When the reaction SiH3(NiPr2) → SiH3* + NiPr2* (SiH3(NiPr2) = (diisopropylamino)silane) at a full inhibitor layer of aniline (bound by aniline → C6H6N* + ½ H2; 2.7 per nm²) on bare W(110) slab (1.48 nm² cell) is calculated with r²SCAN+rVV10 (remark: not checked against measurements; from a constrained structure, not a true saddle; the inhibitors move aside, over an unknown barrier), the transition-state energy (relative to the separated reactants) is 1.55 eV, the activation barrier (from the adsorbed state) is 3.36 eV and the shift of the transition-state energy by the inhibitor (inhibited less uninhibited surface, each at its best site) is 4.69 eV. We ran optB88-vdW//r²SCAN+rVV10 on the reaction Hf(NEtMe)4 → HfC12H32N4(H)* (in which the surface's O-H bond parts, with what it took from the surface in brackets; Hf(NEtMe)4 = tetrakis(ethylmethylamido)hafnium) on amorphous HfO2 with 6.7 OH per nm² (1.19 nm² cell) (remark: r2SCAN+rVV10 missed its lab check on barriers; one patch of a glass that a learned potential made) and found that its transition-state energy (relative to the separated reactants) is -1.73 eV. When the reaction [C5H7O2]* + Ru(PhEt)(Et-chd) → [C5H7O2]Ru(PhEt)* + Et-chd (Ru(PhEt)(Et-chd) = (1-ethyl-1,4-cyclohexadiene)(ethylbenzene)ruthenium) at a full inhibitor layer of acetylacetone (enol) (bound by Hacac → C5H7O2* + ½ H2; 2.7 per nm²) on bare Cu(111) slab (1.48 nm² cell) is calculated with rev-vdW-DF2//r²SCAN+rVV10 (remark: not checked against measurements; from a constrained structure, not a true saddle; the true top may be higher), the transition-state energy (relative to the separated reactants) is 1.22 eV and the activation barrier (from the adsorbed state) is 1.87 eV. We ran r²SCAN+rVV10 on the reaction MoO2Cl2 → MoO2Cl* + Cl* at a full inhibitor layer of butanethiol (bound by BuSH → C4H9S* + ½ H2; 7.0 per nm²) on bare Rh(111) (0.99 nm² cell) (remark: not checked against measurements; an inhibitor lifts off the surface, over an unknown barrier; an unconfirmed saddle; includes a rearrangement of the surface; r2SCAN+rVV10's magnetism here may be an artefact; the inhibitors move aside, over an unknown barrier) and found that its transition-state energy (relative to the separated reactants) is 1.21 eV and its activation barrier (from the adsorbed state) is 1.75 eV. We ran r²SCAN+rVV10 on the reaction O-H* + SiMe2(NMe2)2 → O-SiMe2(NMe2)* + HNMe2 (SiMe2(NMe2)2 = bis(dimethylamino)dimethylsilane) on wurtzite-type CoO(0001) surface with a bridging OH coverage of 5.7 nm⁻² (model of the native oxide of Co) (1.40 nm² cell) (remark: this method missed its lab check on barriers; a lower path may exist) and found that its transition-state energy (relative to the separated reactants) is 0.01 eV. When the reaction Ru(tmm)(CO)3 → C7H5O3Ru* + H* (by C-H scission; Ru(tmm)(CO)3 = tricarbonyl(trimethylenemethane)ruthenium) at a full inhibitor layer of 1,3-diisopropylimidazol-2-ylidene (bound by IiPr → C9H15N2* + ½ H2; 1.9 per nm²) on bare Ru(0001) slab (1.57 nm² cell) is calculated with r²SCAN+rVV10 (remark: not checked against measurements; the inhibitors move aside, over an unknown barrier), the transition-state energy (relative to the separated reactants) is 0.42 eV, the activation barrier (from the adsorbed state) is 0.90 eV, the shift of the transition-state energy by the inhibitor (inhibited less uninhibited surface, each at its best site) is 4.05 eV and the reaction energy (from the separated reactants to the adsorbed products) is -0.26 eV. We ran HSE06-D3(BJ)//r²SCAN+rVV10 on the reaction Mo(PhEt)2 → C16H19Mo* + H* (by C-H scission; Mo(PhEt)2 = bis(ethylbenzene)molybdenum) on OH-terminated a-WO3 (4.1 OH/nm²) as a model for tungsten native oxide (1.46 nm² cell) (remark: r2SCAN+rVV10 missed its lab check on barriers; a lower path may exist; its electronic state is in doubt; one patch of a glass that a learned potential made) and found that its transition-state energy (relative to the separated reactants) is 2.29 eV. We ran ωB97M-V//r²SCAN+rVV10 on the reaction Ru(EtCp)* + H2 → RuH(EtCp)* + H* (with that H on an atom that held the fragment) on amorphous Al2O3 with adsorbed O-Ru(EtCp)* (OH density 7.2 per nm²) from the reaction of Ru(EtCp)(dmpd) with O-H* that releases dimethylpentadiene (Hdmpd) (1.11 nm² cell) (remark: not checked against measurements; one patch of a glass that a learned potential made; the slab has a lower form) and found that its transition-state energy (relative to the separated reactants) is 0.82 eV and its reaction energy (from the separated reactants to the adsorbed products) is 0.06 eV.